DFT results

LAK ΔSCF on r2SCAN geometries run on amorphous SiO2 between Pt(111) electrodes, O atom (bonded to 1 Si at 1.62 Å and 2 Pt at 2.13 to 2.14 Å; 1.5 Å outside the electrode's outer plane) in a stack (remark: atoms' shifts narrowly missed their lab check; one small model of the interface; the stack has a lower, rebuilt form; the oxide's binding energies are probably too high) finished: EB(O 1s) relative to EF, calibrated to one measured peak = 530.20 eV